Crystal  Space group  Functional  Remark  Result  lab value
Ca2AlAsO6  Fm-3m  DFT (r2SCAN)  -  ρ 4.584 g/cm³; average nearest-neighbor distance 1.979 angstrom; a-axis lattice constant 7.386 angstrom; average nearest-neighbor distance at the 12-coordinate Ca site 2.612 angstrom  -
silver aluminum ditelluride  #122  DFT (r2SCAN)  -  ρ 5.279 g/cm³; average nearest-neighbor distance 2.674 angstrom; a-axis lattice constant 6.369 angstrom; c-axis lattice parameter 12.10 angstrom; average nearest-neighbor distance at the 4-coordinate Te site 2.715 angstrom  a = 6.3, c = 11.84 Å (chalcopyrite, 298 K)
NaScSeTe  #24  DFT-PBEsol  -  ρ 3.729 g/cm³; average nearest-neighbor distance 2.689 angstrom; a-axis lattice constant 7.186 angstrom; b-axis length 7.319 angstrom; c-axis lattice parameter 9.297 angstrom; average nearest-neighbor distance at the 4-coordinate Sc site 2.662 angstrom  -
Ag2SeTe2Ti  #36  DFT (r2SCAN)  -  ρ 5.636 g/cm³; average nearest-neighbor distance 2.580 angstrom; a-axis lattice constant 13.07 angstrom; b-axis length 7.387 angstrom; c-axis lattice parameter 7.296 angstrom; average nearest-neighbor distance at the 4-coordinate Ti site 2.527 angstrom  -
AuIn  #129  DFT (r2SCAN)  doubtful  ρ 11.82 g/cm³  -
TiWPtAl5  Pmm2  DFT (r2SCAN)  -  ρ 7.720 g/cm³; average nearest-neighbor distance 2.668 angstrom; a-axis lattice constant 3.691 angstrom; b-axis length 3.839 angstrom; c-axis lattice parameter 8.526 angstrom; average nearest-neighbor distance at the 12-coordinate W site 2.786 angstrom  -
AuCuPt4  #123  DFT (r2SCAN)  -  ρ 19.18 g/cm³; average nearest-neighbor distance 2.703 angstrom; a-axis lattice constant 2.772 angstrom; c-axis lattice parameter 11.73 angstrom; average nearest-neighbor distance at the 12-coordinate Pt site 2.775 angstrom  -
Al2GaInSb4  #8  DFT (r2SCAN)  -  ρ 4.913 g/cm³; average nearest-neighbor distance 2.681 angstrom; a-axis lattice constant 14.69 angstrom; b-axis length 4.424 angstrom; c-axis lattice parameter 7.665 angstrom; lattice parameter β (conventional cell) 100.0 deg  -
S7SeTa2W2  #156  r²SCAN+rVV10  -  ρ 7.507 g/cm³; average nearest-neighbor distance 2.452 angstrom; a-axis lattice constant 3.318 angstrom; c-axis lattice parameter 23.96 angstrom; average nearest-neighbor distance at the 6-coordinate W site 2.430 angstrom  -
Ag4PdRh  #47  DFT (r2SCAN)  -  ρ 10.93 g/cm³; average nearest-neighbor distance 2.789 angstrom; a-axis lattice constant 2.789 angstrom; b-axis length 4.093 angstrom; c-axis lattice parameter 8.530 angstrom; average nearest-neighbor distance at the 12-coordinate Rh site 2.838 angstrom  -
CuLuS2  #113  DFT (r2SCAN)  -  ρ 6.489 g/cm³; average nearest-neighbor distance 2.472 angstrom; a-axis lattice constant 6.161 angstrom; c-axis lattice parameter 4.080 angstrom; average nearest-neighbor distance at the 6-coordinate Lu site 2.661 angstrom  -
GaPdRuZr  #216  DFT-PBEsol  -  ρ 9.814 g/cm³; average nearest-neighbor distance 2.725 angstrom; a-axis lattice constant 6.294 angstrom; average nearest-neighbor distance at the 8-coordinate Pd site 2.725 angstrom  -
Al3CLa2  #44  DFT-PBEsol  -  ρ 4.931 g/cm³; average nearest-neighbor distance 2.470 angstrom; a-axis lattice constant 3.854 angstrom; b-axis length 9.338 angstrom; c-axis lattice parameter 6.938 angstrom; average nearest-neighbor distance at the 3-coordinate Al site 2.366 angstrom  -
Ge4LuNb  #38  DFT (r2SCAN)  -  ρ 8.533 g/cm³; average nearest-neighbor distance 2.663 angstrom; a-axis lattice constant 3.759 angstrom; b-axis length 3.791 angstrom; c-axis lattice parameter 15.25 angstrom; average nearest-neighbor distance at the 10-coordinate Nb site 2.831 angstrom  -
LaNbO6Pb2  #87  hybrid DFT (HSE06)  -  ρ 8.073 g/cm³; average nearest-neighbor distance 2.151 angstrom; a-axis lattice constant 5.942 angstrom; c-axis lattice parameter 8.649 angstrom; average nearest-neighbor distance at the 8-coordinate Pb site 2.804 angstrom  -
ScGaF6  Fm-3m  hybrid DFT (HSE06)  -  ρ 3.196 g/cm³; average nearest-neighbor distance 1.904 angstrom; a-axis lattice constant 7.804 angstrom; average nearest-neighbor distance at the 6-coordinate Ga site 1.889 angstrom  -